Calculated properties

At the r2SCAN+U level, Mg3Cr2O7 (Cmc21) shows a volume of 9.5 Å³ per atom.
According to r2SCAN+rVV10, from the elastic constants, MgHgTe2 (I-42d) has a longitudinal sound speed of a polycrystal of 3.14 km/s, a shear sound speed of a polycrystal of 1.49 km/s and a Debye temperature from the elastic constants of 152 K.
According to r²SCAN, Cu8In (P-31m) has a density of 9.18 g/cm³, an energy above competing phases of 41 meV/atom, a cohesive energy of 3.70 eV/atom and a states at Fermi level of 0.30 per eV per atom.
At the r2SCAN+rVV10 level, BaBi2O4(100) (C2/m) shows an ionization energy of 4.91 eV.
According to r2SCAN, with a whole hole, tetragonal lead(II) titanate (element: O, hole: whole) has a first inflection of the O K edge with a whole hole of 530.5 eV, a first peak of the O K edge with a whole hole of 531.0 eV, a cross-section at the first peak of the O K edge with a whole hole of 0.872 Mb and a tallest peak of the O K edge with a whole hole of 533.6 eV.
According to r2SCANh, scheelite strontium tungsten oxide (I41/a) has a volume of 14.6 Å³ per atom.
According to HSE, ordered MgSe0.8S0.2 (Cmc21) has a magnetic moment of 0.00 μB per atom.
At the r2SCAN+rVV10 level, AgCdInSe3 (I-42d) shows a formation energy of -0.57 eV per atom.